When CsCu2I3 (space group Cmcm) is calculated with DFT-r2SCAN, the cohesive energy E_coh is 2.78 eV/atom. When RbInS2 (space group C2/c) is calculated with DFT-r2SCAN, the cohesive energy E_coh is 3.44 eV/atom. We ran DFT-r2SCAN on Co3S4 (space group Fd-3m) and found that its cohesive energy E_coh is 4.25 eV/atom. When AuTeI (space group P2₁/c, monoclinic) is calculated with DFT-r2SCAN, the cohesive energy E_coh is 2.48 eV/atom. When Ni3S4 (space group Fd-3m) is calculated with DFT-r2SCAN, the cohesive energy E_coh is 4.15 eV/atom. We ran RPA on 2H-tin(IV) sulfide (on the r2SCAN+rVV10 structure) and found that its cohesive energy E_coh is 3.46 eV/atom. Measurements on SnS2 (P-3m1) find a cohesive energy of 3.49 eV per atom (heats of formation). We ran r²SCAN+rVV10 on stibiocolumbite (NbSbO₄) and found that its cohesive energy E_coh is 5.84 eV/atom. When YbCd₆ intermetallic (space group I23, cubic) is calculated with r²SCAN+rVV10, the cohesive energy E_coh is 1.69 eV/atom. When Pb5S2I6 (space group C2/m) is calculated with DFT-r2SCAN, the cohesive energy E_coh is 2.85 eV/atom. We ran DFT-r2SCAN on aluminum antimonide (space group F4̄3m, cubic) and found that its cohesive energy E_coh is 3.33 eV/atom. When AlSb (F-43m) is measured, the cohesive energy is 3.6 eV per atom (enthalpy of atomisation). We ran RPA on D019 YAl3 (space group P63/mmc) (on the r2SCAN structure) and found that its cohesive energy E_coh is 3.97 eV/atom. We ran DFT-r2SCAN on YAu3 (space group Pmmn) and found that its cohesive energy E_coh is 4.34 eV/atom. We ran DFT-r2SCAN on RbAg₂SbS₄ (space group P3₂21, trigonal) and found that its cohesive energy E_coh is 3.11 eV/atom. When skutterudite LaRu₄P₁₂ is calculated with r²SCAN+rVV10, the cohesive energy E_coh is 5.12 eV/atom. When stibnite-type bismuth(III) sulfide is calculated with DFT-r2SCAN, the cohesive energy E_coh is 3.11 eV/atom. As measured, it has a cohesive energy of 1393.7 kJ/mol, or 2.8889 eV per atom (298 K, standard enthalpy of atomisation). When tetrapotassium hexaniobate (space group Pna2₁, orthorhombic) is calculated with DFT-r2SCAN, the cohesive energy E_coh is 6.13 eV/atom.